Simulation summary

PBEsol gives Na2CoF6 [Fm-3m] (remark: doubtful) an E_f of -2.16 eV per atom.
HSE06 gives Lu3Sc3P2As3Sb [Cm] a volume of 22.0 A^3/atom.
PBEsol predicts that CuIn2SbSe2 [I-4m2] (in the unit cell of CuIn2AsSe2) has a modulus of rigidity (Hill average) of 17.20 GPa, a Hill-averaged Young's modulus of 47.98 GPa, an elastic stiffness constant C11 of 111.7 GPa, an elastic stiffness constant C12 of 51.91 GPa, an elastic stiffness constant C13 of 68.01 GPa and an elastic stiffness constant C33 of 86.84 GPa.
PBEsol predicts that Zr2BC [Cmcm] (in the unit cell of Zr2BN) has a B_0 of 244 GPa.
r2SCAN predicts that HgSnSTe [P4/mmm] has a DOS within ~0.2 eV of E_F of 0.245 states/eV per atom and a ⟨v_F⟩ of 7.878 10⁵ m/s.
HSE06 predicts that BaCdCu2P2 [P-3m1] (remark: doubtful: it includes the strain energy of another functional's geometry) has an E_f of -0.48 eV per atom.
r2SCAN gives Ir2AgCu3Al2 [R3m] (-2% biaxial strain in the (0001) plane) a volume of 13.0 A^3/atom.
MS2 predicts that TaO2 [Fm-3m] (remark: doubtful: it includes the strain energy of another functional's geometry) has a total energy with respect to the rutile-type structure of 258.1 meV/atom.